Calculated properties

Al6Pd in #63 by DFT (r2SCAN) → theoretical energy gap 0.00 eV
Sn3Au8 in #12 by DFT (r2SCAN) → occupation n_5d per Au atom 9.7, centre of gravity of the occupied Au 5d states with respect to the Fermi energy -4.55 eV, occupation n_5s per Sn atom 1.7, centre of gravity of the occupied Sn 5s states with respect to the Fermi energy -7.24 eV, occupation n_5p per Sn atom 2.7, centre of gravity of the occupied Sn 5p states with respect to the Fermi energy -3.95 eV